Computed values

MS2 gives a (11-20)-oriented surface of 2H-Si0.5Ge0.5 (5.9 Å film with H-terminated surfaces) (remark: doubtful: it includes the strain energy of another functional's geometry) an E_surf with the bulk solid and H2 molecules as reference states of 0.138 J m-2.
DFT-r2SCAN predicts that a (111)-oriented surface of Ge (19.7 Å film with H-terminated surfaces) (remark: doubtful: it includes the strain energy of another functional's geometry) has an E_surf with the bulk solid and H2 molecules as reference states of 0.310 J m-2.
PW91 predicts that a (100)-oriented surface of ordered Sn0.5Si0.5 in Pmma (8.6 Å film with H-terminated surfaces) (remark: doubtful: it includes the strain energy of another functional's geometry) has an E_surf with the bulk solid and H2 molecules as reference states of 0.217 J m-2.
MACE-MPA-0 (machine-learned potential) gives a (11-20)-oriented surface of ordered Ge0.25Si0.75 in P3m1 (11.7 Å film with H-terminated surfaces) an E_surf with the bulk solid and H2 molecules as reference states of 0.081 J m-2.
DFT-PBE predicts that the (001) surface of diamond cubic Si in Fd-3m (4.1 Å film, hydrogen-capped) has an E_surf with the bulk solid and H2 molecules as reference states of 0.462 J m-2.
PET-OMat-S (machine-learned potential) predicts that the (100) surface of Si3GeSn2 in Imm2 (4.1 Å film, hydrogen-capped) has an E_surf with the bulk solid and H2 molecules as reference states of 0.175 J m-2.
DFT-r2SCAN gives a (111)-oriented surface of α-Sn in Fd-3m (7.6 Å film with H-terminated surfaces) an E_surf with the bulk solid and H2 molecules as reference states of 0.402 J m-2.
LAK predicts that the (010) surface of SnSi5 in Imm2 (5.9 Å film, hydrogen-capped) (remark: doubtful: it includes the strain energy of another functional's geometry) has an E_surf with the bulk solid and H2 molecules as reference states of 0.049 J m-2.
r2SCAN+D4 predicts that the (10-10) surface of 2H-SiC in P63mc (13.3 Å film, hydrogen-capped) (remark: doubtful: it includes the strain energy of another functional's geometry) has an E_surf with the bulk solid and H2 molecules as reference states of 0.160 J m-2.
PET-OMAD-S (machine-learned potential) gives a (11-20)-oriented surface of Ge2Sn in P-3m1 (8.4 Å film with H-terminated surfaces) an E_surf with the bulk solid and H2 molecules as reference states of 0.352 J m-2.
DFT-r2SCAN predicts that a (100)-oriented surface of ordered Sn0.5Ge0.5 in Pmna (4.3 Å film with H-terminated surfaces) has an E_surf with the bulk solid and H2 molecules as reference states of 0.352 J m-2.
vdW-DF2 gives the (100) surface of Ge2Si in I-4m2 (6.0 Å film, hydrogen-capped) (remark: doubtful: it includes the strain energy of another functional's geometry) an E_surf with the bulk solid and H2 molecules as reference states of 0.199 J m-2.
PET-OMAD-S (machine-learned potential) predicts that the (11-20) surface of SnSi2Ge3 in P3m1 (8.1 Å film, hydrogen-capped) has an E_surf with the bulk solid and H2 molecules as reference states of 0.237 J m-2.
DFT-PBEsol gives the (11-20) surface of GeSi5 in P3m1 (3.9 Å film, hydrogen-capped) an E_surf with the bulk solid and H2 molecules as reference states of 0.189 J m-2.
PET-OMAD-S (machine-learned potential) gives a (10-11)-oriented surface of lonsdaleite (C) in P63/mmc (16.4 Å film with H-terminated surfaces) an E_surf with the bulk solid and H2 molecules as reference states of -1.002 J m-2.
DFT-PBE gives a (100)-oriented surface of Ge5Si in I-4m2 (4.0 Å film with H-terminated surfaces) an E_surf with the bulk solid and H2 molecules as reference states of 0.293 J m-2.
PET-OMAD-S (machine-learned potential) predicts that a (11-20)-oriented surface of ordered Sn0.25Ge0.75 in P3m1 (8.4 Å film with H-terminated surfaces) has an E_surf with the bulk solid and H2 molecules as reference states of 0.323 J m-2.
WC predicts that a (11-20)-oriented surface of ordered Sn0.25Si0.25Ge0.5 in R3m (6.2 Å film with H-terminated surfaces) (remark: doubtful: it includes the strain energy of another functional's geometry) has an E_surf with the bulk solid and H2 molecules as reference states of 0.166 J m-2.
DFT-PBE predicts that a (110)-oriented surface of zinc-blende SnC in F-43m (9.0 Å film with H-terminated surfaces) has an E_surf with the bulk solid and H2 molecules as reference states of -0.236 J m-2.
DFT-PBE predicts that a (10-10)-oriented surface of ordered Sn0.25Si0.75 in P-3m1 (14.0 Å film with H-terminated surfaces) has an E_surf with the bulk solid and H2 molecules as reference states of 0.063 J m-2.